We ran DFT-r2SCAN on an O vacancy with added F near the interface of amorphous HfO2 on amorphous InGa3Zn2O8 (1.4 Å into the amorphous InGa3Zn2O8 from interface 1) (remark: one site in one model; includes a wider rearrangement of the stack; a lower state of another sort isn't counted; a lower structure may be missing; not checked against measurements) and found that its F dissociation energy to interstitial F 5.4 Å into a-InGa3Zn2O8, E_F at the VBM of a-InGa3Zn2O8 is 0.53 eV.

We ran DFT-r2SCAN on a defect pair of a silicon vacancy and substitutional aluminum on the silicon site in 4H-SiC (at the h site of Si and the k site of Si, spin moment 2 μB in charge state -1 and 3 μB in charge state -2) (remark: the same atoms are lower as another defect; the spin is unsure; may be a broken-symmetry spin state; the pair isn't bound at some charges) and found that its generalized coordinate change ΔQ, charge states -1/-2 is 0.59 amu^½ Å and its maximum atomic displacement between charge states -1 and -2 is 0.05 Å.

We ran DFT-r2SCAN on a Zn atom (bonded to 4 O; 2.52 Å from the defect) at interstitial H (charge +1; as a hydroxyl; nearest metals Zn at 2.2 Å, Zn at 2.3 Å, Zn at 2.4 Å, Zn at 2.5 Å and Zn at 2.6 Å) in In-Zn-O in the amorphous phase (In:Zn at. ratio 1:5) (remark: such values missed their lab check; a learned potential made the glass; the sign means little, as η is near 1) and found that its zinc-67 quadrupolar coupling C_Q is -11.1 MHz and its electric-field-gradient (EFG) asymmetry η is 0.91.

We ran harmonic transition-state theory on r2SCAN+rVV10//rev-vdW-DF2 on CH3CH(CH3)OH* → CH3CH(CH2)OH* + H* on Ir(111) precovered with 2.9 CH2CHCH2/nm² (supercell area of 1.03 nm²) (remark: the same calculation in rev-vdW-DF2 missed its lab check on clean surfaces' barriers; the layer rearranges into a higher form than its reference, and a lower one may exist; any barrier to entering the layer is left out; may be too fast, as any rise to the separated fragments isn't counted) and found that its log10(s_r) at 300 °C, with s_r the reactive sticking coefficient without blocking by the layer is -4.8.

We ran PBEsol ΔSCF on r2SCAN+rVV10 geometries on a Mo atom (bonded to O and 4 Cl, and to N of the surface) of intact adsorbed MoOCl4 on TiN(100) (clean surface) (at a coverage of 0.86/nm²) (remark: not checked against measurements; partly dissociated, with a bond stretched by over 18%; may be in another magnetic state; less sure for a transition metal in a compound) and found that its work-function-corrected Mo 3d5/2 binding-energy shift (φ of the adsorbate-free surface added) relative to Mo coordinated by O and 4 Cl in the free MoOCl4 molecule is -8.01 eV.

When an ordered monolayer of the carboxylic acid C8H8O2 (R-COOH → RCOO* + ½ H2, R = benzyl) on unmodified tungsten (110) is calculated with optB88-vdW on rev-vdW-DF2 geometries (remark: not checked against measurements; a small difference, which magnifies errors; at one density or more, a carboxylate has bent over, and binds through its carbon too), the ΔE_rxn per additional molecule for a coverage change from 4.04 to 4.72 nm⁻² (exothermic if negative) is -2.9 eV.

We ran rev-vdW-DF2 + harmonic transition-state theory on inward migration of O at Si-terminated C49-TiSi2(021) (axes a < c < b, 1.2 O atoms/nm², from its most stable site on the surface to that up to 2.37 Å deep) (remark: not checked against measurements; the real surface would probably be partly covered by its own adatoms; the saddle leads to a state with a displaced host atom) and found that its common logarithm of the first-order rate constant (s⁻¹) at 200 °C is -15.8, its common logarithm of the first-order rate constant (s⁻¹) at 300 °C is -10.8 and its common logarithm of the first-order rate constant (s⁻¹) at 400 °C is -7.3.

We ran rev-vdW-DF2 on the band of the Si-N stretch of NH2 bonded to Si (mixed with the Si-N stretch of NH2 bonded to Hf and Si; 2 modes per cell) at the reacting site before the step N-HfCl2(NH2)* + NH3 → N-HfCl(NH2)2* + HCl (earlier: HfCl4 binds at N-H and loses Cl as HCl, then NH3 replaces the grafted group's Cl with NH2, releasing HCl) on β-Si3N4(0001) with 6.0 NH2/nm² and 6.0 NH/nm² (1.5 nm² surface cell) (remark: such values missed their lab check in r2SCAN+rVV10; less sure, as it couples to atoms that were held) and found that its intensity-weighted mean harmonic frequency is 792 cm^-1.

We ran DFT (LDA) on Ca+Mo co-substituted HfO2 with the tetragonal P42/nmc structure (cation-site fractions: 3.12% Ca, 3.12% Mo) (relaxed lattice parameters and positions (zero stress), one Hf30CaMoO64 SQS, no configurational averaging) (remark: not checked against measurements) and found that its smallest pseudocubic lattice constant is 5.011 Å, its median of the three pseudocubic lattice parameters is 5.024 Å and its largest of the three pseudocubic cell lengths is 5.104 Å.

We ran DFT-r2SCAN on an O vacancy with added F near the interface of amorphous La2O3 on amorphous SiO2 (0.5 Å into the amorphous La2O3 from interface 1) (remark: one site in one model; not checked against measurements) and found that its binding energy (positive if bound) relative to interstitial F 4.8 Å into the amorphous SiO2, Fermi level at mid-gap of amorphous La2O3 is 2.90 eV.

When In_Hf near the a-HfO2/a-In3GaZn2O8 interface (0.7 Å into amorphous HfO2 from interface 2, site bonded to 8 O, E_F at the VBM of amorphous In3GaZn2O8, vs tetragonal In and hcp Hf) is calculated with DFT-HSE06 (remark: one site in one model; a hybrid's energy for a metal is a doubtful reference; not checked against measurements), the formation energy (q = 0) is 8.02 eV and the formation energy (q = -1) is 8.98 eV.

When a defect pair of substitutional germanium on the aluminum site and substitutional chlorine on the oxygen site in alpha-Al2O3 (+1 charge state, S = 1/2, symmetry close to C1) is calculated with DD-PBE0 on HSE06 geometries (remark: this charge is never the stable one), the total spin population on the Al atoms is 0.02 electrons, the total spin population on the Cl atoms is 0.07 electrons, the total spin population on the Ge atoms is 0.39 electrons and the total spin population on the O atoms is 0.53 electrons.

When a slab model of the tetragonal Hf0.5Zr0.5O2 (101) surface (P42/nmc, free-standing, 6 cation layers) (indexed on a 3.6 × 3.6 × 5.2 Å cell, Hf and Zr in alternate planes, with 2 H2O taken up on each face, doped with 1 Sr for Hf and 1 O vacancy per 45 Å² cell, dopants in the outermost cation layer at the face with the higher vacuum level before doping) is calculated with LDA on r2SCAN+rVV10 geometries (remark: not checked against measurements), the E_sol vs. SrO (rock salt, consumed) and HfO2 (monoclinic, released) is -1.312 eV per Sr.

When the etch step (*O)2SiF2 + HF(g) + HF(g) → (*O)SiF3 + *OH + HF(g) (HF breaking the Si-O back bond, with a second HF as the proton's relay; once the site has reacted with 1 HF) on amorphous SiO2 with 4.1 F per nm² (at the Si that starts bonded to F at 1.56, F at 1.57, O at 1.60 and O at 1.60 Å, whose 1.60 Å bond breaks, 1.45 nm² cell) is calculated with r2SCAN+rVV10 (remark: this method missed its lab check on barriers; a higher saddle may lie on the way; one patch of a glass that a learned potential made; one site of one small amorphous model; the surface is metastable, as it has a lower form), the E_act (adsorbed reactants → TS) is 0.87 eV, the E(TS) − E(separated reactants) is -0.13 eV and the backward activation energy E_a,b (adsorbed products as reference) is 1.02 eV.

We ran PBEsol on rescaled r2SCAN geometries on one N atom captured by the W monovacancy in WSi2 (I4/mmm) (nitrogen with 4 Si in its first coordination shell) (remark: not checked against measurements) and found that its binding energy E_b between the vacancy and the N interstitial (zero-point vibrations omitted, positive if binding is favourable) is 2.27 eV and its N–vacancy binding energy (relative to interstitial N, positive for attraction, with r2SCAN ZPE correction) is 2.29 eV.

We ran BEEF-vdW on rev-vdW-DF2 geometries on an ordered monolayer of the carboxylic acid C7H6O2 (R-COOH → RCOO* + H*, R = phenyl, H* on a surface anion) on bare (100)-oriented MgO surface (areal density 3.79 nm⁻², 2-molecule supercell) (remark: not checked against measurements) and found that its average reaction energy per adsorbate (uncoated surface and gas as reference, negative = favourable) is -1.60 eV.

When an ordered monolayer of the amine C8H19N (R-NH2 → RNH2*, R = octyl) on unmodified niobium (110) (areal density 4.34 nm⁻², 1-molecule supercell) is calculated with rev-vdW-DF2 (remark: this kind of calculation missed its lab check), the d_SAM (top uncoated-surface atom to top adsorbate atom, excl. H) is 11.1 Å.

When the reaction SiH(CH3)2-OSiH3 + OH⁻ (aqueous Si–O cleavage, cluster model for silylated oxides or low-k films) (3 extra explicit H2O, [etchant] = 1 M, associative pathway) is calculated with ωB97M-V/SMD//B3LYP-D4 (remark: this method missed its lab check), the Gibbs free energy barrier at 25 °C (largest rise from the reactants or any preceding minimum) is 55.8 kJ/mol, the log10 of the reaction rate per bond in 1/s from the Eyring equation at 25 °C with 1 M etchant is 3.0 and the log_10 of the second-order transition-state theory rate constant per bond in M⁻¹ s⁻¹ (25 °C, dilute limit) is 3.0.

We ran CCSD(T)//ωB97X-D3(BJ) on the gas-phase dissociative electron attachment e⁻ + TeMe(OSiMe3) → TeMe + OSiMe3⁻ (remark: not checked against measurements) and found that its thermochemical onset at 0 K is -0.18 eV.

When N diffusion along the Σ17 (410)[001] symmetric tilt grain boundary in fcc Cu is calculated with DFT-PBEsol (remark: the same calculation in r2SCAN missed its lab check), the relative energy of substitutional N, referenced to the most stable N state there is 0.77 eV and the relative energy of interstitial N, referenced to the most stable N state there is 0.00 eV.

We ran HSE06 on r2SCAN geometries on an O atom (bonded to 3 Ga; 2.86 Å from the defect) at an O vacancy (charge 0; the missing O was bonded to 3 Ga; nearest metals Ga at 1.6 Å, Ga at 1.6 Å, Ga at 2.7 Å, Ga at 3.1 Å and Ga at 3.6 Å) in amorphous Ga2O3 (remark: such values missed their lab check; a learned potential made the glass) and found that its nuclear quadrupole coupling constant C_Q of ¹⁷O is 6.28 MHz.

We ran DFT-r2SCAN on CdTe (F-43m) (fully relaxed (001)[110] shear deformation) and found that its strain energy at 21% shear strain is 92.3 meV per atom, its strain energy at 24.5% shear strain is 123.2 meV per atom, its strain energy at 28% shear strain is 157.0 meV per atom, its strain energy at 31.5% shear strain is 192.9 meV per atom, its strain energy at 33.7% shear strain is 214.8 meV per atom and its strain energy at 35% shear strain is 228.8 meV per atom.

When an O atom (in C5H2F6O2; bonded to H and C; accepting an H bond from N, donating an H bond to O) of reacted hexafluoroacetylacetone (enol) (inserted into a surface Si-Si bond) on Si(100)-(2×1), with one NH2 and one H on each dimer, and every NH2 on the same side of the row (coverage 0.85 per nm²) is calculated with PBEsol ΔSCF on r2SCAN+rVV10 geometries (remark: its lab check passed, but had no case like this; other products may be lower), the binding energy E_b of the oxygen 1s level with respect to the vacuum level of the surface without adsorbates (calibrated to one measured line) is 537.86 eV.

When the dissociation of adsorbed CHC(O)CHCC into adsorbed CHCCHCC and O on the Al/Ru-terminated RuAl(110) surface is calculated with rev-vdW-DF2, the transition-state C–O bond length for the bond being broken is 1.85 Å, the magnitude of the imaginary frequency at the transition state in the rigid-slab approximation is 453 cm^-1, the net Bader charge on the adsorbate in the activated complex is -2.83 e and the ZPE(TS) − ZPE(reactant state) is -0.07 eV.

When TiO2 (anatase, 16 f.u.) with Ti partially replaced by 1 Y and 1 Sb (stress-free, lowest-energy arrangement identified) is calculated with r2SCAN+rVV10 (remark: this method missed its lab check; the rutile cell can't hold a distortion that may lower it; these methods wrongly put other TiO2 phases below rutile), the total energy with respect to the rutile phase is 25.1 meV per formula unit.

When Hf(NH3)Cl adsorbed on HfN(100) exposing both Hf and N atoms is calculated with optB88-vdW//rev-vdW-DF2 (remark: the same calculation in rev-vdW-DF2 missed its lab check), the ΔE_form (ref. Hf(s), HCl(g), NH3(g), H2(g)) is -2.14 eV.

When the gas-phase reaction Sn(CH3)3Cl + HCl → Sn(CH3)2Cl2 + CH4 is calculated with transition-state theory with Eckart tunneling on r2SCAN-D4//ωB97X-D3(BJ) (remark: the same calculation in ωB97M-V missed its lab check on rates), the log10 k_HPL at 100 °C (k in cm³/molecule/s) is -21.8, the log10 k_HPL at 200 °C (k in cm³/molecule/s) is -20.0, the log10 k_HPL at 300 °C (k in cm³/molecule/s) is -18.8 and the log10 k_HPL at 400 °C (k in cm³/molecule/s) is -17.9.

We ran PBEsol ΔSCF on r2SCAN+rVV10 geometries on a surface In atom (bonded to 5 O, and to Cl of the adsorbate; 0.8 Å below the adsorbate-free surface's top heavy atom) beside reacted HfCl4 (split into Cl3Hf (on In and O) and Cl (on In)) on adsorbate-free In2O3(111) in the bixbyite structure (at a coverage of 0.56/nm²) (remark: its lab check passed, but had no case like this; other products may be lower) and found that its indium 3d5/2 core-electron binding energy shift (ΔCEBE) from the same level in the substrate is -0.05 eV.

We ran BEEF-vdW on rescaled rev-vdW-DF2 geometries on the ferromagnetic Ni(111) surface with one top-plane Ni atom replaced by Mg (remark: the same calculation in rev-vdW-DF2 missed its lab check on pure metals) and found that its formation energy of substitutional Mg on the Ni site, referenced to solid Mg and ferromagnetic solid Ni is -0.87 eV and its segregation energy ΔE_seg referenced to a like site 4.0 Å beneath the surface (negative values favour this site) is -0.72 eV.

When a missing aluminum atom near the interface of Al0.5Ga0.5N coherently grown on GaN(0001) (6.0 Å from interface 2 into the Al0.5Ga0.5N facing the N-polar (000-1) face of GaN, bonded to 4 N) is calculated with HISS (remark: one site in one model; the same calculation in HSE06 missed its lab check), the disproportionation energy U_eff for 2 D^q → D^(q+1) + D^(q−1), q = -1 is 0.57 eV and the disproportionation energy U_eff for 2 D^q → D^(q+1) + D^(q−1), q = -2 is 0.34 eV.

When vacancy-mediated iridium diffusion in TaC (Fm-3m) (on the C sublattice, in a pair with one C vacancy) is calculated with DFT-r2SCAN, the Bader charge on Ir at the saddle point is -1.31 e, the Ir magnetic moment at the saddle point is 0 μB, the relaxation volume at the saddle point is 18.9 Å³, the nearest iridium-carbon distance at the transition state is 2.02 Å and the nearest iridium-tantalum distance at the transition state is 2.43 Å.

We ran r2SCAN ΔSCF on a defect pair of a hydrogen interstitial and substitutional calcium on the aluminum site in wurtzite AlN (P63mc) (charge 0, atom: N with 3 Al at 1.83 to 1.84 Å and 1 Ca at 2.19 Å, 2.2 Å from the defect) (remark: such values missed their lab check) and found that its N 1s BE shift vs. pristine crystal is -1.00 eV, its initial-state component of the nitrogen 1s XPS chemical shift, referenced to the defect-free host is -0.94 eV and its screening contribution to the N 1s binding-energy shift with respect to the pristine crystal is -0.06 eV.